formula & symmetry & system & method & remark & result \\
\hline
Ti₄CO₅ & C2/m & (100) slab, 12.2 Å film & HISS & doubtful: it includes the strain energy of another functional's geometry & surface energy 0.8 J m⁻² \\
SnSi3CGe3 & R3m & Ga substituting for Sn, 1 in 4 & SevenNet-l3i5 (machine-learned potential) & - & substitutional energy -0.2 eV \\